{"compound": "YIn", "space_group": "Cmcm", "method": "r2SCAN", "magnetic moment per atom [μ_B/atom]": 0.10}
{"compound": "SnTiCrO6", "space_group": "P4_2nm", "method": "r²SCAN+U", "magnetic moment per atom [μ_B/atom]": 0.22}
{"compound": "RhFeTi2Sb2", "space_group": "R3m", "method": "r2SCAN", "magnetic moment per atom [μ_B/atom]": 0.00}
{"compound": "Mo2LiO4", "space_group": "C2/c", "method": "r²SCAN+U", "magnetic moment per atom [μ_B/atom]": 0.00}
{"compound": "BiCu2F8", "space_group": "I222", "method": "r²SCAN+U", "magnetic moment per atom [μ_B/atom]": 0.10}
{"compound": "Ba3NpO6", "space_group": "C2/m", "method": "r2SCAN", "magnetic moment per atom [μ_B/atom]": 0.00}
{"compound": "La6PtSb2", "space_group": "P-62m", "method": "r²SCAN+rVV10", "magnetic moment per atom [μ_B/atom]": 0.10}
{"compound": "TiCrCs2S4", "space_group": "Fddd", "method": "r²SCAN+rVV10", "magnetic moment per atom [μ_B/atom]": 0.50}
{"compound": "Pu3I3Cl5", "space_group": "Amm2", "method": "r²SCAN+rVV10", "magnetic moment per atom [μ_B/atom]": 0.49}
{"compound": "LiMnBr3", "space_group": "P21/m", "method": "r²SCAN+U+rVV10", "magnetic moment per atom [μ_B/atom]": 0.00}
{"compound": "CsK2V3F12", "space_group": "P-1", "method": "r²SCAN+U", "magnetic moment per atom [μ_B/atom]": 0.33}
{"compound": "RuSr3O6", "space_group": "P2_1/c", "method": "r2SCAN", "magnetic moment per atom [μ_B/atom]": 0.20}
{"compound": "ZnCeGe", "space_group": "P6_3/mmc", "method": "r2SCAN", "magnetic moment per atom [μ_B/atom]": 0.00}
{"compound": "ScLa", "space_group": "Cmcm", "method": "r2SCAN", "magnetic moment per atom [μ_B/atom]": 0.00}
{"compound": "CrZn2F6", "space_group": "P2_1/c", "method": "r²SCAN+U", "magnetic moment per atom [μ_B/atom]": 0.44}
{"compound": "OsCrSrO6", "space_group": "P312", "method": "r2SCAN", "magnetic moment per atom [μ_B/atom]": 0.00}
{"compound": "LuGd7O12", "space_group": "I2_12_12_1", "method": "r2SCAN", "magnetic moment per atom [μ_B/atom]": 0.35}
{"compound": "NiGd", "space_group": "Cmcm", "method": "r2SCAN", "magnetic moment per atom [μ_B/atom]": 3.72, "expt.": "saturation moment per atom 3.7 μB (bulk magnetization)"}
{"compound": "Fe2ZrScSi2C", "space_group": "Cm", "method": "r2SCAN", "magnetic moment per atom [μ_B/atom]": 0.00}
{"compound": "MnBiSr2S5", "space_group": "Cmc2_1", "method": "r2SCAN", "magnetic moment per atom [μ_B/atom]": 0.00}
{"compound": "Co6ZrSi6", "space_group": "P6/mmm", "method": "r2SCAN", "magnetic moment per atom [μ_B/atom]": 0.00}
{"compound": "Np2ScNaO8", "space_group": "Cmmm", "method": "r²SCAN+U", "magnetic moment per atom [μ_B/atom]": 0.00}
{"compound": "Sc3O", "space_group": "R-3c", "method": "r2SCAN", "magnetic moment per atom [μ_B/atom]": 0.00}
{"compound": "C10H10N8Ni", "space_group": "P-1", "method": "r²SCAN+rVV10", "magnetic moment per atom [μ_B/atom]": 0.00}